First-principles data

With HSE06, we obtain for a (100) slab of NpPd2Ge2 [I4/mmm, #139] (8.2 Å film) a work function of 3.98 eV.

Calculations on a (110) slab of FeZn [P4/mmm, #123] (7.1 Å film) with r2SCAN yield a work function of 4.37 eV.

With PBEsol, we obtain for the (110) surface of InSn3Se4 [P4/mmm] (8.9 Å film) a work function of 4.27 eV.

Calculations on a neutral Se vacancy in a sheet of Ta2MoS5Se (36-atom cell) with r2SCAN (remark: doubtful) yield a work function of 5.71 eV.

With BEEF-vdW, we obtain for a sheet of CoPtSe4 a work function of 5.74 eV.

With PBEsol, we obtain for a (101) slab of Sc5Zn4Al [P4/mmm, #123] (6.5 Å film) a work function of 3.59 eV.

With PBEsol, we obtain for a (110) slab of Ag2PdCoF6 [P-1, #2] (12.8 Å film) a work function of 6.35 eV.

Calculations on a (311) slab of damiaoite (PtIn2) (9.6 Å film) with r2SCAN yield a work function of 4.43 eV.

With r2SCAN, we obtain for a (001) slab of WIr3 [Pmmn, #59] (9.6 Å film) a work function of 5.27 eV.

Calculations on a thin (001)-oriented layer of TaSn (about 11 Å thick) with rev-vdW-DF2 yield a work function of 4.29 eV.

With PBEsol, we obtain for a (100) slab of Sr2CuO2ClI [I4mm, #107] (9.9 Å film) a work function of 4.38 eV.

With r2SCAN, we obtain for the (001) surface of Ba3AuAg3 [C2/m] (15.9 Å film) a work function of 2.44 eV.

With r2SCAN+D3(BJ)-ATM, we obtain for the (100) surface of K2CuNbSe4 [Fddd] (7.1 Å film) (remark: doubtful: a missing or small moment may come from starting with too little spin, or none) a work function of 3.84 eV.

Calculations on a (001) slab of PtPd4Cu4 [I4/mmm, #139] (5.6 Å film) with r2SCAN+rVV10 yield a work function of 5.01 eV.

Calculations on a (110) slab of ordered Hf0.5Zr0.5Ga [I41md, #109] (8.1 Å film) with LDA yield a work function of 4.59 eV.

Calculations on a (010) slab of V5Si [Cmmm, #65] (12.2 Å film) with MGGAC yield a work function of 5.19 eV.

With HSE06, we obtain for the (101) surface of ScTi2Ga4 [I4/mmm] (12.5 Å film) a work function of 4.52 eV.

Calculations on a 2D slab of NbTi2SnS8 [C2, #5] (1 layer) with HSE06+D3(BJ) yield a work function of 5.61 eV.

Calculations on a (10-11) slab of NiSn [P6/mmm, #191] (5.2 Å film) with HSE06 yield a work function of 4.41 eV.

With HSE06, we obtain for a (001) slab of VB3 [C2/m, #12] (5.5 Å film) a work function of 4.38 eV.

With HSE06, we obtain for a (10-10) slab of TiRh3 [P63/mmc, #194] (9.4 Å film) a work function of 4.28 eV.

Calculations on a (101) slab of Sc3Zn2In [P4/mmm, #123] (9.5 Å film) with HSE06 yield a work function of 3.65 eV.

With HSE06, we obtain for the (100) surface of SrScP [P4/nmm] (10.4 Å film) a work function of 3.09 eV.

Calculations on a Te-on-Bi substitution in a sheet of AlBiSe (1 in 12) with HSE06 yield a work function of 3.47 eV.

Calculations on a (110) slab of Ta3W4Cr [P4/mmm, #123] (8.9 Å film) with PBEsol yield a work function of 4.80 eV.

With HSE06, we obtain for S substituting for Cl (site 3 of 3) in a sheet of VNICl3 (16.7% S) (remark: doubtful) a work function of 6.94 eV.

Calculations on the (110) surface of Sc3Hf4Zr4 [Immm] (7.7 Å film) with r2SCAN yield a work function of 4.20 eV.

With PBEsol, we obtain for the (110) surface of Y3Cu2Al [P4/mmm] (7.3 Å film) a work function of 3.45 eV.

Calculations on a (100) slab of ZrNbGa [P4/nmm, #129] (5.7 Å film) with PBEsol yield a work function of 3.69 eV.

Calculations on a (110) slab of HfZrMoZn [P4mm, #99] (4.8 Å film) with r2SCAN+SOC yield a work function of 4.17 eV.

Calculations on a (100) slab of LaPtAuAl2 [P4/nmm, #129] (4.4 Å film) with r2SCAN yield a work function of 3.27 eV.

With PBEsol, we obtain for a (110) slab of Ca2LaNi [P4mm, #99] (7.5 Å film) a work function of 2.91 eV.